[RPBE ΔSCF on r2SCAN+rVV10 geometries] clean Cu(111), Co atom (in C11H10Co2O5; bonded to 4 C, and to 3 Cu of the surface) of the adsorbed product of the step CCTBA → CO* + C11H10Co2O5* (CCTBA dissociates at its Co-C bond), θ = 1.14 nm⁻² (remark: not checked against measurements; the product may have lower forms; less sure for a transition metal in a compound): core-level Co 2p3/2 binding-energy shift (relative to Co bonded to 5 C and Co in gaseous CCTBA, after adding the adsorbate-free surface's work function) = -2.81 eV
[harmonic transition-state theory on RPBE//rev-vdW-DF2] reaction Ru(C2H5)Cp(CO)2* → RuCp(CO)2* + C2H5* on Ru(10-15) precovered with 8.9 O per nm², cell cross-section 1.69 nm^2 (remark: the layer rearranges into a higher form than its reference, and a lower one may exist; the layer has a lower arrangement that the search missed; the program warned about an electronic state; the search may have missed a lower arrangement of the layer; may be too fast, as any rise to the separated fragments isn't counted): log10 of the forward rate coefficient in s⁻¹ at 200 °C = 1.4, log10 of the forward rate coefficient in s⁻¹ at 300 °C = 3.6, log10 of the forward rate coefficient in s⁻¹ at 400 °C = 5.2
[HSE06 on r2SCAN geometries] a-Ga-Zn-O (cation ratio Ga:Zn = 1:2), Ga atom (bonded to 4 O; 2.88 Å from the defect) at interstitial H (charge -1; as H on metal; nearest metals Zn at 1.6 Å, Ga at 2.9 Å, Zn at 3.0 Å, Zn at 3.2 Å and Ga at 3.4 Å) (remark: such values missed their lab check; a learned potential made the glass; usually not the lowest form at this charge): ⁷¹Ga quadrupole coupling constant (C_Q) = 18.0 MHz
[rev-vdW-DF2] OH on S's site in free-standing monolayer SnS (puckered) (remark: such values missed their lab check): transition level ε(+1/-1) measured from the VBM = 1.08 eV, transition level ε(+1/-1) measured down from the CBM = 0.42 eV, ε(+1/-1) − E_vac = -3.71 eV
[HSE06-D3//r2SCAN+rVV10] O₂ on hydroxylated MgO(111) with a bridging-OH density of 13.1 per nm², adsorbed without dissociation, 1.09/nm² (remark: not checked against measurements; the gap nearly closes, so it's sensitive to the cell and method): adsorption energy E_ads (negative = exothermic) = -0.10 eV
[DD-PBE0 on HSE06 geometries] wurtzite aluminum nitride, Ca–Zn complex (Ca_Al–Zn_Al), charge -1, spin 1/2, about Cs symmetry, nucleus: Al with 4 N at 1.88 to 1.90 Å, 3.21 Å from the atom with the most spin (remark: the isotropic part lacks core polarization): ²⁷Al Fermi contact coupling A_iso = 1.01 MHz, ²⁷Al dipolar hyperfine coupling b (A∥ = a_iso + 2b) = 0.64 MHz
[r2SCAN+rVV10] clean (2×2)-reconstructed InN(0001) with indium adatoms, reaction NH2N(CH3)2(g) → NH2* + N(CH3)2* (dissociative adsorption; NH2 goes to the In rest atom and N(CH3)2 to the In adatom) at an adatom and the nearest rest atom (bare In and bare In), periodic surface cell, 1.30 nm² (remark: its electronic state is in doubt): zero-point energy correction to the transition-state energy relative to the separated reactants = -0.04 eV, change in zero-point energy from the separated reactants to the product = -0.04 eV
[optB88-vdW//rev-vdW-DF2] reaction Ni(Me-amd)* → Ni(CH3NC(CH3)NCH2)* + H* on Al-terminated Ni2Al3(10-11), Me-amd: N,N'-dimethylacetamidinate (remark: the same calculation in rev-vdW-DF2 missed its lab check; the barrier may be too low, as DFT didn't follow the whole path): transition-state energy relative to the adsorbed reactant = 0.74 eV
[B2GP-PLYP-D3(BJ)//ωB97X-D3(BJ)] gaseous La(OH)(OEt)2, name: diethoxo(hydroxo)lanthanum (remark: not checked against measurements): vertical ionization energy = 9.22 eV, adiabatic IP = 8.27 eV, vertical electron affinity EA_v = 0.31 eV, adiabatic EA = 0.41 eV, vertical detachment energy of the anion = 0.54 eV
[harmonic transition-state theory on optB88-vdW//rev-vdW-DF2] reaction Rh(CH2CHCHCH2)(Cp)* → Rh(CH2CHCHCH2)* + (Cp)* on Rh(111) precovered with 10.2 O per nm², cell cross-section 1.57 nm^2 (remark: the same calculation in rev-vdW-DF2 missed its lab check on clean surfaces' barriers; the saddle has no imaginary mode on a rigid slab; may be too fast, as any rise to the separated fragments isn't counted): log10 of the reactive sticking probability at 300 °C, assuming no blocking by the layer = 0.0
[r2SCAN+rVV10] supported Al cluster (6 atoms) on clean TiO₂(110) in the rutile structure, most favorable adsorption geometry found, cluster unreacted with the surface (remark: this method missed its lab check; an atom lies within the surface; a much lower form counts as reacted only by a slightly stretched bond; includes the cost of raising sunken adatoms to the surface; includes a change of depth between the clusters; the intact adatom is only metastable; rests on an intact structure that is metastable against reacting with the surface; depends on the slab's thickness): binding energy of one atom to the rest of the adsorbed cluster, relative to an isolated adatom (positive if bound) = -4.84 eV
[rev-vdW-DF2] the reaction Ta(NH)Cl4* → TaCl4* + NH* on N-terminated ε-TaN(10-11) (remark: this method missed its lab check; a bond is so stretched that an adsorbate may be little more than its pieces; the saddle has no imaginary mode on a rigid slab; the barrier may be too low, as DFT didn't follow the whole path): transition-state energy relative to the adsorbed reactant = 0.85 eV
[r2SCAN with HSE06 band edges] sphalerite (zinc sulphide), Ag at the Zn position (Ag_Zn), at the chemical-potential limit giving the lowest formation energy, Δμ(Ag) = -0.17 eV, Δμ(Zn) = -1.93 eV (elemental references) (remark: the defect may not keep this charge in a larger cell; not checked against measurements): defect formation energy at the valence band maximum (q = +1) = 1.06 eV
[DFT-r2SCAN] amorphous In-Ga oxide (In:Ga = 1:1), O atom (bonded to 2 In and 1 Ga; 3.93 Å from the defect) at interstitial H (charge -1; as a hydroxyl; nearest metals In at 2.5 Å, In at 2.5 Å, In at 2.6 Å, In at 2.8 Å and Ga at 3.0 Å) (remark: not checked against measurements; a learned potential made the glass; metals trap two of the electrons, and in HSE06 such forms are almost never as stable as charge +1; includes a lasting rearrangement of the glass; without the cell's charged background, about 0.2 eV higher per unit of positive charge; with the core hole its sign may differ): initial-state O 1s core-level binding energy shift relative to the O average in the defect-free film = -0.09 eV, change in the atom's initial-state O 1s binding energy on introducing the defect = 0.31 eV
[r2SCAN+rVV10] a-Ta₂O₅, reaction Ta-O + H2S → Ta-SH + H-O of one molecule with one Ta-O bond, single site chosen for a low-energy product: bond length 1.94 Å, Ta under attack with 6 O neighbors, departing O with 2 Ta neighbors and a bond angle of 133° (remark: a learned potential made the glass; other bonds change too; the attacked bond doesn't fully break; a higher saddle may lie on the way): ΔE_ZPE at the TS (vs. free gas + empty glass) = 0.03 eV
[r2SCAN+rVV10//rev-vdW-DF2] MoF₅ on F/Mo(110) at an F precoverage of 10.7 atoms/nm², cell cross-section 1.12 nm^2 (remark: the same calculation in rev-vdW-DF2 missed its lab check on clean surfaces; the layer rearranges into a higher form than its reference, and a lower one may exist; an adsorbed state may be short-lived; it may split as it lands; the layer has a lower arrangement that the search missed): E_ads (negative if bound) = -3.10 eV, weakening of adsorption relative to the clean surface (positive if weaker) = 1.42 eV